First-principles data

MACE-MPA-0 (machine-learned potential) run on GaRuV (space group I4mm, no. 107) finished: lowest optical phonon at the zone centre (negative if imaginary) = 158.1 cm⁻¹
PET-OMat-S (machine-learned potential) run on hexagonal gadolinium oxide, -3.6% isotropic strain within the (10-10) plane finished: lowest optical phonon at the zone centre (negative if imaginary) = 105.2 cm⁻¹
GGA-PBEsol run on Pb5SrS6 (space group C2/m, no. 12), at a pressure of 1.5 GPa finished: lowest optical phonon at the zone centre (negative if imaginary) = 53.27 cm⁻¹
PET-OMat-S (machine-learned potential) run on ZrNbSi2As2 (space group P4mm) finished: lowest optical phonon at the zone centre (negative if imaginary) = 100.5 cm⁻¹
GGA-PBEsol run on CdCo2Ge2 (space group P-3m1, no. 164) finished: lowest optical phonon at the zone centre (negative if imaginary) = 110.1 cm⁻¹
PET-OMAD-S (machine-learned potential) run on PbSnGa2Sr3 (space group Imm2, no. 44) finished: lowest optical phonon at the zone centre (negative if imaginary) = 22.38 cm⁻¹
HSE run on CuRuZr4 (space group Cmmm, no. 65), +0.5% isotropic strain within the (100) plane finished: lowest optical phonon at the zone centre (negative if imaginary) = 107.0 cm⁻¹
GGA-PBEsol run on Mg7Se2Te5 (space group R3m, no. 160) finished: lowest optical phonon at the zone centre (negative if imaginary) = 20.12 cm⁻¹
PET-MAD-S 1.6 (machine-learned potential) run on HgMg3Se4 (space group P-43m, no. 215) finished: lowest optical phonon at the zone centre (negative if imaginary) = 43.13 cm⁻¹, mean lattice thermal conductivity at 300 K = 3.639 W/(m K), mean lattice thermal conductivity at 300 K with a single isotope of each element = 3.750 W/(m K)
r²SCAN run on Pt2ZnMgO6 (space group R3, no. 146) finished: lowest optical phonon at the zone centre (negative if imaginary) = 141.1 cm⁻¹, mean electronic relative permittivity = 8.587, long-wavelength refractive index (mean over directions) = 2.930
HSE run on Y3SiC (space group Pm-3m) finished: lowest optical phonon at the zone centre (negative if imaginary) = 122.7 cm⁻¹
r²SCAN run on CeCuGe (space group P63/mmc), -1.6% biaxial strain in the (0001) plane finished: lowest optical phonon at the zone centre (negative if imaginary) = 66.84 cm⁻¹
GGA-PBEsol run on Mo2VB2 (space group P4/mbm, no. 127) finished: lowest optical phonon at the zone centre (negative if imaginary) = 143.0 cm⁻¹, resistivity from phonons at 300 K (in the basal plane) = 18.90 μΩ cm, resistivity from phonons at 300 K (along c) = 42.14 μΩ cm, electron-phonon coupling constant λ = 0.513, electrons' mean free path at 300 K = 4.987 nm
HSE run on Al3Ni5 (space group Im-3m, no. 229) finished: lowest optical phonon at the zone centre (negative if imaginary) = -44.54 cm⁻¹
PET-MAD-S 1.6 (machine-learned potential) run on Al2ZnCdLa (space group I-4m2, no. 119) finished: lowest optical phonon at the zone centre (negative if imaginary) = 67.86 cm⁻¹
r2SCAN+D3(BJ)-ATM run on hexagonal delafossite CuYO2, uniaxial [0001] strain of +1.6% finished: lowest optical phonon at the zone centre (negative if imaginary) = 42.85 cm⁻¹, mean electronic relative permittivity = 4.633, long-wavelength refractive index (mean over directions) = 2.152, birefringence (extraordinary less ordinary index) = -0.145
r²SCAN run on MnP-type NiSi (space group Pnma), +2% uniaxial strain along [100] finished: lowest optical phonon at the zone centre (negative if imaginary) = 163.7 cm⁻¹
PET-MAD-S 1.6 (machine-learned potential) run on TiMo2VSi4 (space group Pmm2) finished: lowest optical phonon at the zone centre (negative if imaginary) = 142.1 cm⁻¹
BEEF-vdW run on AlAu2MgCa (space group I-4m2, no. 119) finished: lowest optical phonon at the zone centre (negative if imaginary) = 57.82 cm⁻¹
GGA-PBEsol run on Al2In4PSb5 (space group P3m1, no. 156), (0001) in-plane biaxial strain of +3%, no out-of-plane cell relaxation finished: lowest optical phonon at the zone centre (negative if imaginary) = 24.60 cm⁻¹
PET-MAD-S 1.6 (machine-learned potential) run on Mg2PtCu (space group Fm-3m) finished: lowest optical phonon at the zone centre (negative if imaginary) = 100.8 cm⁻¹
PET-OMAD-S (machine-learned potential) run on CdPt5 (space group Cmmm, no. 65) finished: lowest optical phonon at the zone centre (negative if imaginary) = 92.79 cm⁻¹
r²SCAN run on CoRuVSi3 (space group R3m, no. 160), -2% isotropic strain within the (0001) plane finished: lowest optical phonon at the zone centre (negative if imaginary) = 168.2 cm⁻¹
GGA-PBEsol run on Zn2MgO3 (space group Imm2, no. 44) finished: lowest optical phonon at the zone centre (negative if imaginary) = 114.1 cm⁻¹, mean lattice thermal conductivity at 300 K = 31.81 W/(m K), mean lattice thermal conductivity at 300 K with a single isotope of each element = 34.40 W/(m K)